First-principles data

LuIrAl (P-62m), -3.6% biaxial strain in the (0001) plane by GGA-PBEsol => electronic density of states near the Fermi level (within about 0.2 eV) 0.783 states/eV per atom, mean in-plane stress σ_∥ (positive = tensile) -2.687 GPa
cubic CrFeV₂ (Fm3̄m), strained +3% in shear between [110] and [001] by r²SCAN => electronic density of states near the Fermi level (within about 0.2 eV) 0.325 states/eV per atom, average Fermi velocity 3.375 10⁵ m/s, elastic strain energy 2.817 meV/atom, shear stress σ_s 2.550 GPa